Computed values

C7H8ClN3O4S2 in P21 by r2SCAN+rVV10 shifted to the HSE06 gap → n(0) 1.74, ion-clamped dielectric constant 3.04, n at 589 nm 1.79, optical birefringence (λ → ∞) 0.315, birefringence value (Δn) at λ = 589 nm 0.374, Abbe's number 21
La5O4(TeO3)2Br3 in C2/m by r2SCAN shifted to the HSE06 gap → n(0) 2.00, ion-clamped dielectric constant 4.01, n at 589 nm 2.05, optical birefringence (λ → ∞) 0.081, birefringence value (Δn) at λ = 589 nm 0.090, Abbe's number 28
YAgP2S6 in P-31c by r2SCAN+rVV10 shifted to the HSE06 gap → n(0) 2.41, ion-clamped dielectric constant 5.79, n at 589 nm 2.53, optical birefringence (λ → ∞) 0.223, birefringence value (Δn) at λ = 589 nm 0.262, Abbe's number 15
C14H11BrO2S in P2_1, #4 by r2SCAN+rVV10 shifted to the HSE06 gap → n(0) 1.99, ion-clamped dielectric constant 3.94, n at 589 nm 2.18, optical birefringence (λ → ∞) 0.636, birefringence value (Δn) at λ = 589 nm 0.971, direct-transition absorption onset at α = 1 × 10⁴ cm⁻¹ 2.85 eV
BaCo3O6 in C2/m, #12 by r2SCAN+U shifted to the HSE06 gap → n(0) 2.29, ion-clamped dielectric constant 5.25, n at 589 nm 2.47, optical birefringence (λ → ∞) 0.285, birefringence value (Δn) at λ = 589 nm 0.385, Abbe's number 7.0
AgInI2 in C2/m, #12 by r2SCAN+rVV10 shifted to the HSE06 gap → n(0) 2.46, ion-clamped dielectric constant 6.03, n at 589 nm 2.71, optical birefringence (λ → ∞) 0.121, birefringence value (Δn) at λ = 589 nm 0.238, direct-transition absorption onset at α = 1 × 10⁴ cm⁻¹ 2.38 eV
polonium monosulfide in P1, #1 by r2SCAN+rVV10 shifted to the HSE06 gap → n(0) 4.15, ion-clamped dielectric constant 17.2, n at 589 nm 5.65, optical birefringence (λ → ∞) 0.883, birefringence value (Δn) at λ = 589 nm 1.668, direct-transition absorption onset at α = 1 × 10⁴ cm⁻¹ 1.55 eV
Pm(SeO3)Cl in Pnma by r2SCAN shifted to the HSE06 gap → n(0) 1.78, ion-clamped dielectric constant 3.16, n at 589 nm 1.81, optical birefringence (λ → ∞) 0.096, birefringence value (Δn) at λ = 589 nm 0.104, Abbe's number 40